{"formula": "amorphous InGaZnO4 with one O atom replaced by Cl", "case": "charge -1, as a chloride ion, with two electrons trapped near it, with Cl bonded to Zn at 2.35 Å, In at 2.58 Å, In at 2.74 Å, In at 2.94 Å", "xc": "r2SCAN meta-GGA", "remark": "a learned potential made the glass; in a larger cell the conduction band may take its electrons; the ion has left its site, so it's more like an interstitial near a neutral vacancy", "highest harmonic frequency from a partial Hessian of the defect atoms only [cm^-1]": 271, "Bader charge q_Bader of that Cl [e]": -0.68}